Computed values

With Boltzmann equation in r2SCAN+rVV10, we obtain for cubic Cd$_{3}$MgSe$_{4}$ in P$\bar{4}$3m an off-diagonal share of the lattice thermal conductivity at 300 K from r2SCAN Boltzmann transport of 3.35 %, a lattice thermal conductivity anisotropy ratio κ$_{max}$/κ$_{min}$ at 300 K (BTE, r2SCAN) of 1.00, a lowest principal lattice thermal conductivity at 300 K from the phonon Boltzmann equation with r2SCAN force constants of 4.73 W/(m K), an average phonon broadening relative to mode frequency at 300 K from the BTE with the r2SCAN functional of 1.86 %, a directionally averaged lattice thermal conductivity κ$_{L}$ at 300 K from the r2SCAN phonon BTE of 4.73 W/(m K) and an average lattice thermal conductivity at 300 K for a grain size of 20 nm (r2SCAN+rVV10) of 1.34 W/(m K). Calculations on orthorhombic CdCu$_{2}$Se$_{2}$SiTe$_{2}$ in Fmm2 (temperature: 300) with Boltzmann equation in the hybrid HSE06 yield an average lattice thermal conductivity at 300 K from the Boltzmann transport equation (HSE06) of 3.02 W/(m K), a smallest principal value of the HSE06 BTE lattice thermal conductivity tensor at 300 K of 2.63 W/(m K), a κ$_{L}$ anisotropy (max/min) at 300 K from the HSE06 phonon BTE of 1.29, a mean frequency-normalised phonon linewidth at 300 K from HSE06 Boltzmann transport of 3.00 % and a coherence (tunnelling) conductivity normalised to total κ$_{L}$ at 300 K (HSE06 + BTE) of 3.00 %. Calculations on orthorhombic PtSiY$_{2}$ in Amm2 with DFT (r2SCAN) yield a magnetic moment of 0.00 μ_B/atom. Calculations on cubic Ga$_{2}$La$_{3}$Pd$_{6}$ in Im$\bar{3}$m with DFT (r2SCAN) yield a calculated bandgap energy of 0.00 eV. Calculations on HfTa3C4 in R-3m with DFT (r2SCAN) yield a formation energy per atom of -0.81 eV/atom. With r2SCAN+rVV10, we obtain for Hg2ReO5 in P-1 a magnetic moment of 0.00 μ_B/atom. With DFT (r2SCAN), we obtain for InAl3P4 in P-43m a modulus of rigidity (G) of 46 GPa and a Young's modulus E of 117 GPa. With Boltzmann equation in the hybrid HSE06, we obtain for LaCrSbO$_6$ in Cc (remark: without scattering by spins) a κ$_{L}$ anisotropy (max/min) at 300 K from the HSE06 phonon BTE of 1.23, a smallest principal value of the HSE06 BTE lattice thermal conductivity tensor at 300 K of 3.76 W/(m K) and a Tr(κ$_{ph}$)/3 at 300 K at the HSE06 level of 4.25 W/(m K).